Calculated properties

Q: What does GGA-PBE give for Na3ScI6 (Fm-3m) (under an applied pressure of 6 GPa)?
A: The lattice constant a is 11.03 Å, the density is 4.333 g/cm³, the mean distance to the nearest neighbour is 2.973 Å, the shortest distance from Na to its first shell of neighbours is 2.779 Å, the longest distance from Na to its first shell of neighbours is 3.900 Å and the change in volume is -21.07 %.

Q: What does HSE06@PBE give for Li2H2SeO5 (P21) (-2.4% uniaxial strain along [001])?
A: The computed band gap is 6.2 eV.